First-principles data

crystal	symmetry	case	method	remark	result
cubic AlP	-	point defect As_P, 1 in every 16 substituted	PBE+D3	-	energy of substitution 0.37 eV
AlFe (110) surface	Pm-3m	8.0 Å thick film	DFT (PBEsol)	-	DOS within ~0.2 eV of EF 0.960 states/eV per atom; spin polarization around the Fermi energy -57.78 %; largest local magnetic moment (spin contribution) 2.042 μ_B
ordered Ba₀.₅Sr₀.₅ZrO₃	Amm2	-	rev-vdW-DF2	-	electron effective mass m* 0.56 m_e
Ta3Nb3C4N2	C2	-	PET-OMat-S (machine-learned potential)	-	incompressibility 275 GPa
ordered Hg₀.₂₅Zn₀.₇₅S (010) surface	Cm	9.8 Å thick film	PBEsol+D3(BJ)	-	electron affinity χ 3.81 eV
Ta₂F	Fmmm	point defect S_F, 1 in every 12 substituted	r2SCAN+D3(BJ)-ATM	doubtful: it includes the strain energy of another functional's geometry	energy of substitution 1.86 eV
Cu2Sb-type MnAlGe	P4/nmm	neutral Al vacancy, 24-atom cell, from the pure elements	DFT (r2SCAN)	doubtful: it includes the strain energy of another functional's geometry	formation energy E_f 1.37 eV
orthorhombic InS (010) surface	-	10.7 Å thick film	DFT (PBE)	doubtful: it includes the strain energy of another functional's geometry	surface energy per unit area 0.60 J/m²